Computed values

Calculations on marcasite lithium superoxide (Pnnm) with r2SCAN yield a stiffness matrix element C<sub>44</sub> of 21.5 GPa, a stiffness matrix element C<sub>55</sub> of 37.7 GPa and a stiffness matrix element C<sub>66</sub> of 61.3 GPa.